DFT results

r²SCAN+U run on Co3TiO5 [C2] finished: D_calc = 5.44 g/cm^3, ΔE vs. competing phases = 128 meV atom⁻¹
PBE run on TbRhIn₅ [P4/mmm] finished: formation energy = -0.43 eV per atom